Relaxed structures from a DFT study of La on Al's site in Al2SbAs (P-4m2)

They can include metastable forms and reference structures, such as a clean host or a free molecule. Learned potentials proposed many of the starting structures, and made any amorphous part.

A periodic cell (Al47As24LaSb24), relaxed in r2SCAN+rVV10:
96
Lattice="0 8.3578 11.8363 8.3578 -12.5367 0 8.3578 12.5367 0" pbc="T T T"
Sb 4.176 -4.158 0.002
Sb 12.541 -4.158 0.002
Sb 8.355 0.054 0.029
Sb 8.358 8.452 0.036
Sb 8.345 -12.256 0.192
Al 8.368 -6.236 1.49
Al 4.19 -2.073 1.602
Al 12.531 -2.072 1.601
Al 8.362 -2.037 1.612
Al 4.348 2.09 1.577
Al 8.36 2.145 1.605
Al 12.366 2.085 1.58
Al 4.195 6.27 1.569
Al 8.363 6.321 1.58
Al 12.53 6.268 1.567
Al 8.361 10.589 1.591
La 8.357 -9.768 2.219
As 6.28 -6.315 2.914
As 10.445 -6.31 2.921
As 10.449 6.279 2.95
As 6.272 -2.087 2.973
As 10.447 -2.084 2.973
As 6.347 2.107 2.988
As 10.367 2.108 2.994
As 6.272 6.278 2.95
As 6.261 10.45 2.961
As 10.458 10.455 2.961
As 2.554 2.048 3.183
As 14.158 2.034 3.185
Al 6.279 -4.205 4.301
Al 10.437 -4.199 4.304
Al 6.275 0.006 4.339
Al 10.441 0.006 4.343
Al 6.282 4.203 4.326
Al 10.428 4.205 4.327
Al 6.265 8.363 4.314
Al 10.449 8.365 4.312
Al 2.184 -0.052 4.389
Al 14.53 -0.062 4.394
Al 2.25 4.203 4.403
Al 14.464 4.199 4.395
Sb 8.356 -8.37 5.839
Sb 8.356 -4.175 5.909
Sb 8.356 0.003 5.944
Sb 8.354 4.215 5.937
Sb 4.171 8.362 5.906
Sb 8.357 8.377 5.906
Sb 12.543 8.365 5.903
Sb 8.358 12.561 5.876
Sb 4.232 -0.021 6.002
Sb 12.483 -0.027 6.007
Sb 4.258 4.265 6.013
Sb 12.457 4.269 6.005
Al 8.36 -6.269 7.49
Al 8.362 -2.092 7.524
Al 4.16 2.123 7.506
Al 8.363 2.112 7.513
Al 12.574 2.127 7.499
Al 8.357 6.306 7.52
Al 12.568 10.418 7.547
Al 8.361 10.472 7.489
Al 8.366 14.641 7.486
Al 4.182 6.347 7.591
Al 12.536 6.348 7.587
Al 4.153 10.412 7.552
As 6.239 2.148 8.84
As 10.491 2.154 8.828
As 6.284 -2.111 8.899
As 10.437 -2.119 8.901
As 2.061 6.31 8.914
As 6.287 6.316 8.907
As 10.427 6.313 8.903
As 14.653 6.31 8.91
As 6.276 10.465 8.869
As 10.444 10.462 8.867
As 6.294 14.665 8.87
As 10.433 14.663 8.874
Al 6.202 0.042 10.142
Al 10.533 0.044 10.127
Al 6.26 4.208 10.238
Al 10.459 4.207 10.235
Al 6.284 12.565 10.217
Al 10.441 12.561 10.218
Al 2.074 4.209 10.252
Al 14.644 4.21 10.251
Al 1.995 8.386 10.342
Al 6.281 8.394 10.258
Al 10.427 8.391 10.255
Al 14.706 8.386 10.333
Sb 8.374 0.169 11.524
Sb 8.359 4.257 11.828
Sb 4.176 8.363 11.831
Sb 12.529 8.361 11.827
Sb 4.197 12.539 11.816
Sb 12.526 12.534 11.818
Sb 8.361 12.583 11.828

A periodic cell (Al47As24LaSb24, charge +1, atomic moments summing to 0.5 μB), relaxed in r2SCAN+rVV10:
96
Lattice="0 8.3578 11.8363 8.3578 -12.5367 0 8.3578 12.5367 0" pbc="T T T"
Sb 4.167 -4.16 0.01
Sb 12.537 -4.16 0.01
Sb 4.168 0.006 0.003
Sb 8.35 0.044 0.031
Sb 12.526 0.002 -0.001
Sb 8.351 8.478 0.037
Sb 8.339 -12.17 0.196
Al 8.362 -6.188 1.555
Al 4.181 -2.073 1.607
Al 12.527 -2.073 1.607
Al 8.357 -2.046 1.632
Al 4.333 2.084 1.592
Al 8.354 2.142 1.618
Al 12.369 2.079 1.594
Al 4.189 6.267 1.573
Al 8.355 6.333 1.585
Al 12.521 6.266 1.57
Al 8.354 10.631 1.594
La 8.356 -9.61 2.231
As 6.269 -6.331 2.931
As 10.442 -6.322 2.941
As 10.442 6.279 2.95
As 6.264 -2.096 2.974
As 10.443 -2.091 2.978
As 6.336 2.103 2.996
As 10.367 2.105 3.001
As 6.265 6.279 2.951
As 6.259 10.456 2.958
As 10.445 10.461 2.958
As 2.507 2.044 3.169
As 14.202 2.028 3.16
Al 6.271 -4.205 4.314
Al 10.431 -4.197 4.322
Al 6.266 -0.001 4.342
Al 10.436 0.003 4.348
Al 6.278 4.203 4.327
Al 10.421 4.206 4.329
Al 6.266 8.365 4.312
Al 10.434 8.366 4.309
Al 2.163 -0.054 4.39
Al 14.535 -0.062 4.395
Al 2.249 4.184 4.435
Al 14.453 4.178 4.422
Sb 8.348 -8.37 5.859
Sb 8.347 -4.178 5.917
Sb 8.348 0 5.94
Sb 8.349 4.216 5.937
Sb 4.173 8.358 5.906
Sb 8.35 8.376 5.91
Sb 12.527 8.361 5.9
Sb 8.349 12.555 5.888
Sb 4.216 -0.02 5.993
Sb 12.483 -0.025 6
Sb 4.265 4.267 6.027
Sb 12.441 4.269 6.017
Al 8.354 -6.266 7.507
Al 8.354 -2.09 7.526
Al 4.145 2.114 7.511
Al 8.356 2.107 7.509
Al 12.573 2.12 7.504
Al 8.352 6.303 7.528
Al 4.156 10.414 7.549
Al 12.55 10.418 7.543
Al 8.352 10.467 7.5
Al 8.358 14.633 7.5
Al 4.175 6.351 7.605
Al 12.535 6.352 7.596
As 6.233 2.149 8.835
As 10.481 2.154 8.824
As 6.271 -2.116 8.889
As 10.434 -2.125 8.893
As 2.054 6.315 8.926
As 6.282 6.316 8.914
As 10.424 6.314 8.906
As 14.648 6.317 8.921
As 6.269 10.462 8.875
As 10.435 10.458 8.872
As 6.286 14.664 8.879
As 10.424 14.662 8.883
Al 6.152 0.025 10.128
Al 10.558 0.028 10.114
Al 6.238 4.204 10.237
Al 10.47 4.204 10.232
Al 6.277 12.561 10.222
Al 10.43 12.556 10.22
Al 2.068 4.21 10.258
Al 14.637 4.212 10.256
Al 6.271 8.394 10.267
Al 10.428 8.389 10.262
Al 14.701 8.394 10.344
Al 1.989 8.392 10.352
Sb 8.358 0.298 11.455
Sb 8.356 4.253 11.806
Sb 4.193 12.53 11.827
Sb 12.508 12.526 11.829
Sb 8.353 12.584 11.833

A periodic cell (Al23As12LaSb12), relaxed in HSE06 with forces of up to 0.14 eV/Å left:
48
Lattice="-4.1789 -8.3578 -5.9181 4.1789 -8.3578 5.9181 -8.3578 4.1789 5.9181" pbc="T T T"
As -6.732 -6.37 -2.79
Al -2.154 -12.519 -1.692
Al -6.363 -8.455 -1.56
Al -1.987 -8.422 -1.523
Al -6.462 -4.225 -1.55
Al -1.923 -4.188 -1.503
Sb -4.184 -8.369 -0.064
Sb -4.192 -4.215 -0.131
Sb -0.046 -16.431 0.118
Sb -8.458 -4.163 0.082
Al -4.208 -10.476 1.525
Al -4.145 -6.263 1.503
Al -4.115 -2.121 1.522
Al 0.014 -10.434 1.555
Al -8.339 -6.283 1.616
Al 0.019 -6.228 1.61
Al -8.177 -2.073 1.614
Al 0.026 -1.894 1.569
La -0.007 -13.938 2.16
As -6.263 -10.462 2.93
As -2.117 -10.539 2.9
As -2.093 -6.302 2.918
As -10.453 -6.231 2.932
As -6.191 -6.225 2.885
As -2.065 -2.125 2.918
As 2.061 -10.497 2.991
As 2.079 -6.31 2.982
As -6.121 -2.089 2.958
As -9.999 -2.146 3.186
Al -6.173 -8.324 4.192
Al -2.098 -8.415 4.26
Al -6.222 -4.179 4.304
Al -2.094 -4.213 4.282
Al -6.244 0.009 4.325
Al -6.373 -12.493 4.381
Al 2.107 -8.363 4.385
Sb -8.331 -8.13 5.578
Sb -4.163 -8.38 5.893
Sb -0.044 -8.371 5.893
Sb -4.158 -4.197 5.918
Sb -0.016 -4.223 5.887
Sb -8.274 -4.15 5.971
Sb -4.207 -0.044 5.994
Sb -8.26 0.101 6.026
Al -4.256 -6.292 7.495
Al -0.237 -6.29 7.5
Al -4.206 -2.133 7.541
As -2.245 -6.243 8.922

A periodic cell (Al23As12LaSb12, charge -1, net moment 1 μB), relaxed in HSE06 with forces of up to 0.10 eV/Å left:
48
Lattice="-4.1789 -8.3578 -5.9181 4.1789 -8.3578 5.9181 -8.3578 4.1789 5.9181" pbc="T T T"
La -4.007 -6.268 -3.542
As -6.78 -6.271 -2.823
Al -2.054 -12.557 -1.619
Al -6.376 -8.386 -1.633
Al -6.408 -4.15 -1.632
Al -1.942 -8.428 -1.526
Al -1.956 -4.091 -1.51
Sb -4.19 -8.314 -0.113
Sb -4.203 -4.214 -0.118
Sb -8.418 -4.146 0.032
Al -4.215 -10.435 1.492
Al -4.177 -6.262 1.538
Al -4.081 -2.108 1.502
Al 0.003 -10.586 1.591
Al -8.328 -6.265 1.581
Al 0.018 -6.269 1.571
Al -8.17 -2.058 1.573
Al 0.109 -1.946 1.598
As -6.269 -10.442 2.907
As -2.141 -10.445 2.886
As -6.242 -6.266 2.935
As -2.09 -6.265 2.904
As -6.098 -2.102 2.918
As -2.03 -2.09 2.893
As 2.059 -10.457 2.974
As -10.372 -6.265 2.986
As 2.079 -6.286 2.958
As -9.678 -2.072 3.435
Al -2.118 -8.363 4.247
Al -6.31 -12.53 4.293
Al -6.29 -8.361 4.291
Al 2.102 -8.358 4.307
Al -6.259 -4.176 4.302
Al -2.091 -4.171 4.251
Al -6.273 -0.016 4.302
Sb -8.365 -12.432 5.891
Sb -8.349 -8.46 5.886
Sb -4.182 -8.351 5.878
Sb -0.032 -8.368 5.85
Sb -4.162 -4.18 5.887
Sb -0.013 -4.188 5.852
Sb -4.207 -0.027 5.949
Sb -8.27 -4.26 6.022
Sb -8.273 0.082 6.03
Al -0.241 -6.277 7.431
Al -4.269 -6.267 7.48
Al -4.21 -2.116 7.513
As -2.233 -6.277 8.866

A periodic cell (Al23As12LaSb12, charge +1, net moment 1 μB), relaxed in HSE06 with forces of up to 0.15 eV/Å left:
48
Lattice="-4.1789 -8.3578 -5.9181 4.1789 -8.3578 5.9181 -8.3578 4.1789 5.9181" pbc="T T T"
As -6.682 -6.386 -2.837
Al -2.214 -12.566 -1.729
Al -6.357 -8.471 -1.587
Al -2.019 -8.444 -1.545
Al -6.472 -4.262 -1.538
Al -1.915 -4.221 -1.482
Sb -4.191 -8.391 -0.077
Sb -4.196 -4.236 -0.128
Sb -0.033 -16.378 0.112
Sb -8.467 -4.186 0.08
Al -4.208 -10.493 1.503
Al -4.144 -6.295 1.491
Al -4.118 -2.135 1.512
Al -8.335 -6.311 1.594
Al 0.014 -6.27 1.608
Al -8.181 -2.103 1.614
Al 0.024 -1.892 1.569
Al 0.009 -10.386 1.664
La 0.005 -13.791 2.2
As -2.137 -10.568 2.917
As -6.262 -10.493 2.91
As -10.442 -6.255 2.92
As -6.197 -6.254 2.873
As -2.096 -6.33 2.905
As -6.125 -2.112 2.949
As -2.065 -2.144 2.901
As 2.087 -10.524 3.008
As -10.032 -2.169 3.162
Al -6.127 -8.368 4.161
Al -2.099 -8.428 4.263
Al -6.194 -4.206 4.28
Al -2.091 -4.234 4.261
Al -6.24 -0.017 4.312
Al -6.368 -12.515 4.367
Al 2.104 -8.37 4.397
Sb -8.342 -7.963 5.49
Sb -4.164 -8.408 5.901
Sb -0.048 -8.386 5.891
Sb -8.276 -4.208 5.912
Sb -4.15 -4.221 5.905
Sb -0.029 -4.247 5.884
Sb -4.2 -0.06 5.966
Sb -8.246 0.079 6.023
Al -4.244 -6.308 7.484
Al -0.234 -6.31 7.499
Al -4.197 -2.148 7.509
As -2.242 -6.266 8.921
As -6.269 -2.169 8.872

A periodic cell (Al23As12LaSb12, charge +2), relaxed in HSE06:
48
Lattice="-4.1789 -8.3578 -5.9181 4.1789 -8.3578 5.9181 -8.3578 4.1789 5.9181" pbc="T T T"
As -6.261 -6.276 -2.956
Al -2.17 -8.269 -1.658
Al -2.168 -4.283 -1.713
Al -2.133 -12.41 -1.573
Al -6.264 -8.329 -1.572
Al -6.25 -4.21 -1.592
Sb -8.352 -8.366 0.024
Sb -4.182 -8.356 0.029
Sb -8.324 -4.164 0.017
Sb -4.151 -4.183 -0.024
Sb -4.158 -12.529 0.092
La -0.238 -14.664 0.633
Al -8.338 -6.266 1.57
Al -4.127 -6.245 1.569
Al -8.362 -2.098 1.631
Al -4.165 -2.12 1.583
Al -4.204 -10.415 1.657
Al -0.086 -10.189 1.789
Al 0.032 -6.239 1.76
Al -0.064 -2.307 1.843
As -10.551 -2.115 2.767
As -10.442 -6.223 2.942
As -6.222 -6.219 2.908
As -6.244 -2.099 2.941
As -2.084 -6.248 3.024
As -6.323 -10.443 3.058
As -2.154 -10.408 3.063
As 2.185 -6.254 3.117
As -2.157 -2.123 3.065
Al -6.16 -12.628 4.283
Al 2.059 -8.489 4.293
Al -6.169 -8.266 4.288
Al -6.221 -4.161 4.308
Al -6.213 -0.03 4.302
Al -2.067 -8.319 4.396
Al -2.085 -4.197 4.423
Sb -8.315 -7.6 5.703
Sb -8.312 3.337 5.66
Sb -8.374 -4.026 5.85
Sb -8.382 -0.09 5.822
Sb -4.162 -8.364 5.962
Sb 0.055 -8.355 5.962
Sb -4.194 -4.162 5.972
Al -4.191 -6.263 7.501
Al -4.17 -2.075 7.544
Al 0.027 -6.285 7.568
As -6.296 -6.324 8.825
As -2.086 -6.327 8.829

A periodic cell (Al23As12LaSb12, charge -2), relaxed in HSE06 with forces of up to 0.15 eV/Å left:
48
Lattice="-4.1789 -8.3578 -5.9181 4.1789 -8.3578 5.9181 -8.3578 4.1789 5.9181" pbc="T T T"
La -3.976 -6.261 -3.316
As -6.782 -6.273 -2.894
Al -6.358 -8.384 -1.69
Al -6.386 -4.161 -1.684
Al -2.016 -12.588 -1.586
Al -1.958 -8.456 -1.586
Al -1.965 -4.069 -1.557
Sb -4.191 -8.288 -0.138
Sb -4.2 -4.247 -0.137
Sb -8.398 -4.162 -0.002
Sb 0.006 -16.55 0.063
Sb 0.018 -12.704 0.058
Sb 0.055 -8.444 0.093
Sb 0.065 -4.095 0.104
Al -4.223 -10.407 1.48
Al -8.182 -2.069 1.547
Al -4.069 -2.133 1.479
Al 0.002 -10.588 1.599
Al -8.327 -6.28 1.565
Al -4.178 -6.269 1.551
Al 0.021 -6.27 1.562
Al 0.123 -1.946 1.604
As -6.278 -10.432 2.904
As -2.153 -10.427 2.883
As -6.257 -6.268 2.939
As -2.079 -6.266 2.906
As -6.096 -2.109 2.885
As -2.027 -2.11 2.878
As 2.054 -10.402 2.989
As -10.355 -6.326 2.987
As 2.084 -6.283 2.955
As -9.59 -2.075 3.48
Al -2.117 -8.357 4.244
Al -2.087 -4.174 4.241
Al -6.341 -12.516 4.311
Al -6.324 -8.359 4.31
Al 2.14 -8.324 4.342
Al -6.284 -4.166 4.293
Al -6.293 -0.034 4.291
Sb -0.03 -8.365 5.857
Sb -4.189 -8.34 5.874
Sb -4.171 -4.174 5.87
Sb -0.012 -4.18 5.858
Sb -4.193 -0.028 5.907
Al -0.291 -6.27 7.432
Al -4.29 -6.25 7.483
Al -4.212 -2.105 7.499
As -2.266 -6.27 8.884

A periodic cell (Al23As12LaSb12), relaxed in DD-RSH-CAM with forces of up to 0.13 eV/Å left:
48
Lattice="-4.1789 -8.3578 -5.9181 4.1789 -8.3578 5.9181 -8.3578 4.1789 5.9181" pbc="T T T"
As -6.732 -6.374 -2.792
Al -2.157 -12.522 -1.695
Al -6.362 -8.459 -1.562
Al -6.465 -4.228 -1.551
Al -1.988 -8.426 -1.522
Al -1.921 -4.192 -1.503
Sb -4.184 -8.368 -0.065
Sb -4.193 -4.215 -0.135
Sb -0.046 -16.415 0.127
Sb -8.46 -4.164 0.083
Al -4.208 -10.476 1.524
Al -4.143 -6.261 1.501
Al -4.113 -2.122 1.52
Al 0.014 -10.434 1.559
Al -8.337 -6.284 1.618
Al 0.019 -6.228 1.61
Al -8.175 -2.074 1.613
Al 0.026 -1.887 1.569
La -0.008 -13.914 2.167
As -6.263 -10.463 2.93
As -2.118 -10.542 2.9
As -2.094 -6.303 2.918
As -10.453 -6.233 2.931
As -6.189 -6.225 2.884
As -2.063 -2.128 2.916
As 2.06 -10.499 2.995
As 2.078 -6.314 2.983
As -6.119 -2.089 2.958
As -9.999 -2.151 3.184
Al -6.169 -8.325 4.189
Al -2.098 -8.417 4.257
Al -6.222 -4.18 4.303
Al -2.093 -4.214 4.28
Al -6.243 0.009 4.324
Al -6.376 -12.492 4.383
Al 2.109 -8.364 4.389
Sb -8.329 -8.126 5.571
Sb -4.162 -8.38 5.893
Sb -0.045 -8.371 5.893
Sb -4.157 -4.198 5.918
Sb -0.015 -4.223 5.887
Sb -8.273 -4.152 5.972
Sb -4.206 -0.045 5.994
Sb -8.257 0.104 6.028
Al -4.259 -6.292 7.496
Al -0.241 -6.29 7.501
Al -4.207 -2.134 7.542
As -2.249 -6.242 8.924

A periodic cell (Al23As12LaSb12, charge -1, net moment 1 μB), relaxed in DD-RSH-CAM with forces of up to 0.13 eV/Å left:
48
Lattice="-4.1789 -8.3578 -5.9181 4.1789 -8.3578 5.9181 -8.3578 4.1789 5.9181" pbc="T T T"
La -4.006 -6.268 -3.545
As -6.791 -6.271 -2.818
Al -2.055 -12.557 -1.62
Al -6.377 -8.388 -1.634
Al -6.409 -4.149 -1.634
Al -1.941 -8.429 -1.524
Al -1.956 -4.091 -1.508
Sb -4.192 -8.312 -0.115
Sb -4.205 -4.215 -0.12
Sb -8.419 -4.146 0.032
Al -4.215 -10.433 1.491
Al -4.177 -6.262 1.538
Al -4.079 -2.11 1.501
Al 0.002 -10.588 1.591
Al -8.327 -6.265 1.581
Al 0.018 -6.268 1.572
Al -8.168 -2.058 1.573
Al 0.111 -1.944 1.599
As -6.269 -10.442 2.906
As -2.142 -10.445 2.885
As -6.241 -6.267 2.936
As -2.09 -6.265 2.904
As -6.096 -2.103 2.917
As -2.028 -2.09 2.892
As 2.057 -10.458 2.975
As -10.371 -6.265 2.985
As 2.079 -6.286 2.959
As -9.662 -2.073 3.448
Al -2.118 -8.362 4.245
Al -2.091 -4.171 4.249
Al -6.308 -12.53 4.29
Al -6.288 -8.361 4.29
Al 2.101 -8.359 4.306
Al -6.259 -4.176 4.301
Al -6.273 -0.017 4.3
Sb -8.363 -12.427 5.892
Sb -8.349 -8.464 5.887
Sb -4.182 -8.351 5.878
Sb -0.033 -8.369 5.85
Sb -4.162 -4.179 5.886
Sb -0.013 -4.187 5.852
Sb -4.208 -0.027 5.95
Sb -8.269 -4.26 6.024
Sb -8.271 0.082 6.031
Al -0.246 -6.277 7.429
Al -4.272 -6.266 7.48
Al -4.211 -2.116 7.514
As -2.237 -6.277 8.867

A periodic cell (Al23As12LaSb12, charge +1, net moment 1 μB), relaxed in DD-RSH-CAM:
48
Lattice="-4.1789 -8.3578 -5.9181 4.1789 -8.3578 5.9181 -8.3578 4.1789 5.9181" pbc="T T T"
As -6.688 -6.391 -2.837
Al -2.214 -12.567 -1.729
Al -6.357 -8.475 -1.587
Al -2.019 -8.449 -1.544
Al -6.473 -4.264 -1.541
Al -1.914 -4.223 -1.484
Sb -4.193 -8.39 -0.076
Sb -4.197 -4.235 -0.13
Sb -0.031 -16.365 0.12
Sb -8.47 -4.187 0.08
Al -4.207 -10.492 1.504
Al -4.144 -6.292 1.491
Al -4.117 -2.136 1.511
Al -8.335 -6.312 1.597
Al 0.013 -6.27 1.609
Al -8.176 -2.104 1.614
Al 0.023 -1.887 1.568
Al 0.008 -10.389 1.665
La 0.005 -13.773 2.196
As -2.139 -10.569 2.917
As -6.262 -10.494 2.909
As -10.443 -6.257 2.918
As -6.196 -6.255 2.873
As -2.097 -6.331 2.906
As -6.121 -2.113 2.95
As -2.064 -2.146 2.899
As 2.086 -10.523 3.011
As -10.026 -2.175 3.163
Al -6.127 -8.369 4.161
Al -2.099 -8.429 4.261
Al -6.194 -4.207 4.279
Al -2.091 -4.235 4.26
Al -6.24 -0.016 4.31
Al -6.371 -12.514 4.367
Al 2.108 -8.372 4.399
Sb -8.341 -7.961 5.486
Sb -4.164 -8.408 5.902
Sb -0.047 -8.386 5.89
Sb -8.275 -4.209 5.912
Sb -4.149 -4.221 5.906
Sb -0.028 -4.247 5.884
Sb -4.2 -0.06 5.967
Sb -8.244 0.08 6.023
Al -4.247 -6.307 7.485
Al -0.239 -6.31 7.498
Al -4.198 -2.149 7.511
As -2.246 -6.264 8.922
As -6.269 -2.171 8.873

A periodic cell (Al23As12LaSb12, charge +2), relaxed in DD-RSH-CAM:
48
Lattice="-4.1789 -8.3578 -5.9181 4.1789 -8.3578 5.9181 -8.3578 4.1789 5.9181" pbc="T T T"
As -6.252 -6.276 -2.96
Al -2.172 -8.268 -1.662
Al -2.168 -4.286 -1.717
Al -2.13 -12.411 -1.572
Al -6.261 -8.329 -1.575
Al -6.247 -4.211 -1.594
Sb -8.351 -8.365 0.021
Sb -4.181 -8.357 0.029
Sb -8.32 -4.164 0.018
Sb -4.15 -4.183 -0.023
Sb -4.156 -12.531 0.094
La -0.246 -14.662 0.611
Al -8.339 -6.266 1.571
Al -4.127 -6.245 1.57
Al -8.365 -2.098 1.634
Al -4.166 -2.12 1.585
Al -4.205 -10.415 1.658
Al -0.088 -10.184 1.795
Al 0.033 -6.24 1.759
Al -0.066 -2.312 1.846
As -10.562 -2.116 2.757
As -10.442 -6.224 2.942
As -6.223 -6.221 2.908
As -6.246 -2.099 2.941
As -2.084 -6.249 3.024
As -6.324 -10.443 3.057
As -2.157 -10.408 3.066
As 2.187 -6.254 3.118
As -2.16 -2.123 3.067
Al -6.159 -12.624 4.285
Al 2.063 -8.488 4.295
Al -6.168 -8.269 4.289
Al -6.222 -4.162 4.308
Al -6.215 -0.03 4.303
Al -2.065 -8.317 4.397
Al -2.084 -4.198 4.423
Sb -8.311 -7.589 5.703
Sb -8.309 3.331 5.662
Sb -8.375 -4.026 5.849
Sb -8.384 -0.094 5.824
Sb -4.161 -8.364 5.965
Sb 0.057 -8.354 5.964
Sb -4.194 -4.162 5.972
Al -4.192 -6.262 7.504
Al -4.171 -2.074 7.544
Al 0.028 -6.285 7.572
As -6.296 -6.324 8.827
As -2.087 -6.325 8.831

A periodic cell (Al23As12LaSb12, charge -2), relaxed in DD-RSH-CAM with forces of up to 0.11 eV/Å left:
48
Lattice="-4.1789 -8.3578 -5.9181 4.1789 -8.3578 5.9181 -8.3578 4.1789 5.9181" pbc="T T T"
La -3.98 -6.262 -3.311
As -6.796 -6.273 -2.893
Al -6.359 -8.384 -1.694
Al -6.387 -4.16 -1.688
Al -2.015 -12.588 -1.586
Al -1.956 -8.456 -1.585
Al -1.964 -4.071 -1.556
Sb -4.192 -8.286 -0.141
Sb -4.202 -4.248 -0.14
Sb -8.398 -4.162 -0.003
Sb 0.008 -16.541 0.067
Sb 0.019 -12.713 0.062
Sb 0.057 -8.444 0.095
Sb 0.067 -4.096 0.105
Al -4.223 -10.405 1.478
Al -8.178 -2.069 1.546
Al -4.065 -2.134 1.477
Al 0 -10.59 1.599
Al -8.326 -6.279 1.565
Al -4.178 -6.269 1.551
Al 0.02 -6.27 1.564
Al 0.125 -1.945 1.603
As -6.277 -10.432 2.903
As -2.153 -10.426 2.881
As -6.257 -6.268 2.94
As -2.08 -6.265 2.907
As -6.091 -2.109 2.883
As -2.024 -2.111 2.878
As 2.051 -10.403 2.991
As -10.354 -6.326 2.987
As 2.084 -6.284 2.956
As -9.574 -2.076 3.49
Al -2.117 -8.357 4.242
Al -2.087 -4.174 4.24
Al -6.341 -12.515 4.309
Al -6.324 -8.359 4.31
Al 2.14 -8.324 4.343
Al -6.284 -4.165 4.29
Al -6.292 -0.036 4.288
Sb -0.03 -8.366 5.857
Sb -4.189 -8.339 5.874
Sb -4.171 -4.174 5.869
Sb -0.012 -4.18 5.857
Sb -4.193 -0.027 5.907
Al -0.301 -6.27 7.429
Al -4.294 -6.25 7.483
Al -4.212 -2.105 7.499
As -2.272 -6.27 8.886
